Calculated properties

Q: What does r²SCAN+rVV10 give for the band of the Hf-N stretch of N bonded to two C and Hf (mixed with the torsion of CH3 bonded to N; the lower in wavenumber of 2 such; one mode per cell) at the reacting site after the step Hf(NMe2)4 → Hf(NMe2)3* + NMe2* on Ru(0001), with a quarter layer of O in hcp hollows (2×2) (computational cell 1.0 nm² in area) (remark: such values missed their lab check in r2SCAN+rVV10; the product may have lower forms)?
A: The harmonic vibrational wavenumber ν̃ is 320 cm^-1 and the harmonic frequency with H replaced by D is 289 cm^-1.

Q: What does r²SCAN+rVV10 give for the band of the O-H stretch of weakly hydrogen-bonded OH bonded to Si (the lower in wavenumber of 2 such; one mode per cell) at the reacting site before the step O-HfBr3* + H → O-HfBr2* + HBr (earlier: HfBr4 binds at O-H and loses Br as HBr) on α-cristobalite SiO2(101) with 4.9 single silanols per nm² (1.6 nm² cell)?
A: The mean bond distance of the stretching bonds is 0.969 Å, the Cartesian IFC between the bonded atoms in the bond direction is 45.1 eV/Å² and the H···Br hydrogen-bond length is 2.40 Å.

Task: estimate the r²SCAN+rVV10 result for an O vacancy near the a-HfO2/monolayer-WS2 interface (within amorphous HfO2 at 4.3 Å from interface 2, bonded neighbors of site: 4 Hf, E_F − E_V(monolayer WS2) = 0, vs. molecular O2) (remark: one site in one model; not checked against measurements).
Answer: ΔE_f, charge state +1 3.70 eV and ΔE_f, charge state 0 5.97 eV

Q: What does HSE06+D3(BJ) give for an O vacancy near the interface of amorphous Al2O3 on monolayer MoS2 (1.5 Å into the amorphous Al2O3 from interface 1) (remark: one site in one model; one charge is only metastable; includes a wider rearrangement of the stack; a lower structure may be missing; this method missed its lab check)?
A: The ε(+2/+1) − E_VBM (monolayer MoS2) is 3.48 eV and the ε(+2/0) − E_VBM (monolayer MoS2) is 2.86 eV.

Task: estimate the r²SCAN ΔSCF on r²SCAN+rVV10 geometries result for a Cl atom (bonded to Hf; one of 2 alike) of intact adsorbed HfCl4 on clean (10-10) surface of β-Si3N4 (surface concentration Γ = 0.76 nm⁻²) (remark: not checked against measurements; partly dissociated, with a bond stretched by over 18%; at best metastable, as a reacted form is lower).
Answer: Cl 2p3/2 binding energy minus that of Cl bonded to Hf in gaseous HfCl4 -1.04 eV, initial-state term of ΔE_B(Cl 2p3/2) relative to Cl attached to Hf in HfCl4 gas 0.29 eV and screening contribution to the Cl 2p3/2 binding energy shift with respect to Cl bound to Hf in gaseous HfCl4 -1.33 eV

Task: estimate the DD-RSH-CAM result for interstitial Mo in ZrSiO4 (I41/amd) (remark: a lower state may be missing; less sure for a partly filled d or f shell; this method missed its lab check).
Answer: E(2−/0) - E_VBM 6.68 eV and E_CBM - E(2−/0) 1.32 eV

Task: estimate the r²SCAN ΔSCF result for an O atom (neighbours Ga at 1.84 Å (which has 5 O), Ga at 1.88 Å (4 O), Ga at 2.05 Å (4 O); 2.45 Å from the defect) at an O vacancy with one H 2.2 Å away (charge -1; as H on metal; the missing O was bonded to 3 Ga; the metals nearest to the vacant site are Ga at 1.5 Å, Ga at 1.6 Å, Ga at 2.2 Å, In at 3.2 Å and Ga at 3.4 Å) in amorphous In-Ga-O with In:Ga = 1:5 (remark: not checked against measurements; a learned potential made the glass; metals trap two of the electrons, and in HSE06 such forms are almost never as stable as charge +1; without the cell's charged background, about 0.2 eV higher per unit of positive charge).
Answer: O 1s core-level shift (CLS) from the mean O binding energy in the pristine film -0.14 eV

Task: estimate the LAK on r²SCAN geometries result for a Zn atom (bonded to 4 O; 3.55 Å from the defect) at an O vacancy with one H 3.6 Å away (charge -1; as H on metal; the missing O was bonded to 2 In and 2 Zn; the metals nearest to the vacant site are In at 1.8 Å, In at 2.1 Å, Zn at 2.3 Å, Zn at 2.4 Å and In at 3.5 Å) in amorphous In-Ga-Zn-O (In:Ga:Zn = 1:1:4) (remark: such values missed their lab check; a learned potential made the glass; it may ionize in a larger cell; metals trap two of the electrons, and in HSE06 such forms are almost never as stable as charge +1).
Answer: ⁶⁷Zn C_Q 12.6 MHz

Task: estimate the PBEsol ΔSCF on r²SCAN geometries result for a Cl(O)-N(O) pair in cuprite dicopper oxide (charge 0, atom: N with 5 Cu at 1.82 to 1.89 Å, part of the defect) (remark: such values missed their lab check).
Answer: N 1s binding energy minus that of nitrogen substituting for oxygen in charge state -1 1.30 eV

Q: What does RPBE//rev-vdW-DF2 give for the reaction CH3CH2CH2CH3* → CH3CH2CH2CH2* + H* on Al/Cu-terminated θ-CuAl2(101) (remark: the reactant is unbound in this method, so this means little)?
A: The activation energy from the adsorbed reactant is 1.90 eV.

Task: estimate the harmonic transition-state theory on r²SCAN+rVV10//rev-vdW-DF2 result for the reaction RhCl(CO)2* + Al* → Rh(CO)2* + AlCl* on Al/Rh-terminated RhAl(110) precovered with 15.8 Al per nm² (slab area 1.01 × 10⁻¹⁴ cm² per cell) (remark: the same calculation in rev-vdW-DF2 missed its lab check on clean surfaces' barriers; the surface itself rearranges; a bond is so stretched that an adsorbate may be little more than its pieces; an adsorbed state may be short-lived; it may split as it lands; no saddle, as the path falls straight to the products; may be too fast, as any rise to the separated fragments isn't counted).
Answer: log10(k_f/s⁻¹) at 200 °C, per site at unit coverages 13.0, log10(k_f/s⁻¹) at 300 °C, per site at unit coverages 13.1 and log10(k_f/s⁻¹) at 400 °C, per site at unit coverages 13.1

Task: estimate the HSE06 on r²SCAN+rVV10 geometries result for polar orthorhombic Hf0.5Zr0.5O2 (space group 29) with cation-site Be at 3.12% and compensating O vacancies on 1.56% of the O sublattice (film orientation (111), biaxial strain +2%, one Zr16Hf15BeO63 SQS, switching path: uniform, polar ↔ spacer layer swap) (remark: another path to the same state is lower).
Answer: theoretical bandgap (at the transition state) 5.6 eV

Task: estimate the DFT (r2SCAN) result for an O atom (bonded to 2 Ga and 1 Zn; 2.90 Å from the defect) at interstitial H (charge -1; as H on metal; nearest metals Zn at 1.6 Å, Zn at 1.8 Å, Ga at 2.8 Å, Zn at 2.9 Å and Zn at 2.9 Å) in amorphous Ga-Zn-O with Ga:Zn = 1:1 (remark: not checked against measurements; a learned potential made the glass; usually not the lowest form at this charge; without the cell's charged background, about 0.2 eV higher per unit of positive charge; with the core hole its sign may differ).
Answer: initial-state chemical shift of the O 1s binding energy from its mean in the defect-free film -0.02 eV and initial-state oxygen 1s core-electron binding energy minus that of the same atom without the defect -0.14 eV

Q: What does HSE06 on r²SCAN+rVV10 geometries give for GaN (wurtzite), Ca content 16.7% and Sn content 16.7% of cation sites (no applied stress, one quasirandom Ga32Ca8Sn8N48 supercell, lowest-energy route found for polarity inversion of 48 f.u., path unconstrained) (remark: not checked against measurements)?
A: The ferroelectric switching barrier is 75.6 meV per formula unit.

Task: estimate the HSE06 ΔSCF on r²SCAN+rVV10 geometries result for a Cl atom (bonded to Si, and to Zn of the surface) of intact adsorbed SiMe3Cl on bare zinc-blende ZnS(110) (coverage 0.82 per nm²) (remark: its lab check passed, but had no case like this).
Answer: Cl 2p3/2 BE (vs. E_vac of the adsorbate-free surface, one-point calibration to experiment) 205.23 eV

Q: What does rev-vdW-DF2 give for an ordered monolayer of the sulfonic acid C12H26O3S (R-SO3H → RSO3* + H*, R = dodecyl, H* on a surface anion) on bare tetragonal SrTiO3(001), TiO2-ended (3.3 molecules per square nanometre, with 1 in the computational cell) (remark: not checked against measurements)?
A: The average reaction energy per adsorbate (uncoated surface and gas as reference, negative = favourable) is -3.64 eV and the monolayer formation energy per unit area from the uncoated surface and the gas (negative if favourable) is -12.0 eV/nm².

Task: estimate the rev-vdW-DF2 result for the band of the umbrella of CH3 bonded to In and Mo (one mode per cell) at the reacting site after the step InMe3 → InMe2* + Me* on clean Mo(110) surface (computational cell 1.1 nm² in area) (remark: such values missed their lab check in r2SCAN+rVV10; the product may have lower forms).
Answer: harmonic vibrational wavenumber ν̃ 1118 cm^-1

Q: What does DFT (r2SCAN) give for Be on Al's site in α-Al2O3 (R-3c) (net spin 1 μB at charge 0 and 0 μB at charge -1) (remark: from an extrapolated curve; such values missed their lab check)?
A: The lattice relaxation energy in charge state 0, starting from the relaxed structure of charge state -1 is 0.81 eV and the S_HR in charge state 0, from the geometry of charge state -1 is 12.

Q: What does r²SCAN+rVV10 give for one Sn adatom at the A step of Os(0001), the step with a square microfacet (remark: this method missed its lab check on barriers)?
A: The hop barrier on the terrace at the top of the step is 0.124 eV, the energy barrier for hops parallel to the step, at its lower edge is 0.629 eV, the downhill hopping barrier across the step, from the upper edge is 0.065 eV and the step-edge (Ehrlich–Schwoebel) barrier for interlayer hopping, descent saddle minus terrace saddle is 0.093 eV.

Task: estimate the LAK on r²SCAN geometries result for an In atom (bonded to 5 O and 1 H; to 5 O without the defect; 2.04 Å from the defect) at interstitial H (charge -1; as H on metal; nearest metals In at 1.9 Å, In at 2.0 Å, In at 2.8 Å, Zn at 3.0 Å and In at 3.2 Å) in amorphous In-Zn oxide (In:Zn = 5:1) (remark: such values missed their lab check, which had only other elements; a learned potential made the glass; usually not the lowest form at this charge; includes a lasting rearrangement of the glass).
Answer: nuclear quadrupole interaction constant C_Q(¹¹⁵In) 156 MHz

Task: estimate the DFT (r2SCAN) result for an In atom (bonded to 6 O; 3.57 Å from the defect) at an O vacancy holding one H (charge -1; as H on metal; the missing O was bonded to 1 In, 1 Ga and 1 Zn; nearest metals In at 1.7 Å, Ga at 1.8 Å, Ga at 2.7 Å, Ga at 3.1 Å and In at 3.7 Å) in amorphous In-Ga-Zn-O (In:Ga:Zn = 3:2:1) (remark: such values missed their lab check, which had only other elements; a learned potential made the glass; metals trap two of the electrons, and in HSE06 such forms are almost never as stable as charge +1; includes a lasting rearrangement of the glass).
Answer: nuclear quadrupole interaction constant C_Q(¹¹⁵In) 294 MHz and asymmetry η_Q of the quadrupole coupling tensor 0.58

Q: What does hybrid DFT (HSE06) give for a La(Hf)-N(O) pair in hafnon (hafnium orthosilicate) (most stable geometry for each charge state) (remark: the pair may not be bound; the supercell may bias an open shell's anisotropy; not checked against measurements)?
A: The change in defect formation energy at -1.5% volumetric strain under hydrostatic deformation, charge state -1, Fermi level at the VBM is 441 meV, the change in defect formation energy at +1.5% volumetric strain under hydrostatic deformation, charge state -1, Fermi level at the VBM is -433 meV, the change in defect formation energy at -2% biaxial strain in the (001) plane for charge state -1, with the Fermi level at the VBM is 836 meV, the change in defect formation energy at +2% biaxial strain in the (001) plane for charge state -1, with the Fermi level at the VBM is -747 meV, the formation enthalpy change of the defect in charge state -1 with uniaxial loading along [100] to -1% strain, preferred orientation, Fermi energy at the valence-band edge is 176 meV and the formation enthalpy change of the defect in charge state -1 with uniaxial loading along [100] to +1% strain, preferred orientation, Fermi energy at the valence-band edge is -201 meV.

Task: estimate the r²SCAN on HSE06 geometries result for Ga on Mg's site in MgO (Fm-3m) (charge 0, spin 1/2, about Oh symmetry, nucleus: Ga with 6 O at 2.16 to 2.19 Å, part of the defect and with the most spin) (remark: this charge is never the stable one; the isotropic part lacks core polarization; in a test radical the isotropic part was over 25% off the all-electron value).
Answer: gallium-69 contact hyperfine constant 8013 MHz and b(⁶⁹Ga) (axial hf term, A∥ = a + 2b) 0.00 MHz

Q: What does DFT (r2SCAN) give for B(i) in ordered In0.25Al0.75P (P-43m) (ordered alloy)?
A: The net atomic charge of B from Bader analysis, defect charge state +3 is 0.47 e, the net atomic charge of B from Bader analysis, defect charge state +2 is 0.19 e, the net atomic charge of B from Bader analysis, defect charge state +1 is -0.27 e, the net atomic charge of B from Bader analysis, defect charge state 0 is -0.27 e and the net atomic charge of B from Bader analysis, defect charge state -1 is -0.53 e.

Task: estimate the PBEsol at r²SCAN's lattice result for a Ge(Zr)-O(i) pair in m-zirconium oxide (charge +2, at a 3-fold site of O, C1 symmetry, local vibrational mode: the highest of 2, mainly a stretch of O-O) (remark: its lab check passed, but had no case like this).
Answer: ω_harm 876 cm^-1

Q: What does DFT (PBEsol) give for N diffusion along the symmetrical [1-10] tilt boundary (Σ = 3, (111) boundary plane) in body-centred cubic W (remark: the same calculation in r2SCAN missed its lab check)?
A: The total activation energy for diffusion along [1-10] is 2.48 eV, the total activation energy for diffusion along [11-2] is 2.48 eV, the change in diffusion activation energy from bulk to boundary (direction of lowest activation energy) is 1.72 eV and the activation energy in the easiest direction minus the bulk value, plus the segregation energy is -1.46 eV.

Task: estimate the DFT (r2SCAN) result for titanium disilicide (TiSi2) (P6222) (C40 phase, under uniaxial tensile stress along [10-10]).
Answer: smallest Christoffel matrix eigenvalue ρv² over all directions at 12.5% tensile strain 23.8 GPa

Task: estimate the PBEsol ΔSCF on r²SCAN geometries result for Se(P) in zinc-blende gallium(III) phosphide (F-43m) (charge +1, atom: P with 4 Ga at 2.34 to 2.37 Å, 3.9 Å from the defect) (remark: such values missed their lab check, which had only other elements; one k-point can split like atoms by about 0.3 eV).
Answer: P 2p XPS chemical shift relative to the defect-free host 0.32 eV

Task: estimate the RPBE on rescaled r²SCAN geometries result for one C atom captured by the Hf monovacancy in hafnium diboride (HfB2) (P6/mmm) (C-B coordination number 3, off-lattice host B, incl. vacancy formation, μ_C from diamond, μ_Hf from the pure element) (remark: not checked against measurements).
Answer: E_sol (no ZPE) 8.29 eV

Task: estimate the RPBE on r²SCAN geometries result for Ir(Hf) in hafnium mononitride (HfN) (Fm-3m) (rich limits from the elemental reference phases or the onset of spontaneous vacancy formation, neglecting secondary compound phases) (remark: not checked against measurements).
Answer: Ir impurity formation energy in the Hf-rich limit, referenced to bulk Ir 4.10 eV and Ir impurity formation energy in the N-rich limit, referenced to bulk Ir 3.33 eV

Task: estimate the r²SCAN+rVV10//rev-vdW-DF2 result for Mo(NH3)(PF3)5* dissociation to Mo(NH2)(PF3)5* and H* on the Mo/N termination of β-Mo2N(001) (remark: this method puts whole depositions too far uphill).
Answer: reaction energy at infinite separation of the adsorbed species -1.06 eV

Q: What does binary-encounter-Bethe (BEB) theory on G0W0 levels//ωB97X-D3(BJ) give for gaseous InMe2(GeH3) (name: (germyl)dimethylindium) (remark: not checked against measurements)?
A: The electron energy at the peak of the ionisation cross section is 66 eV.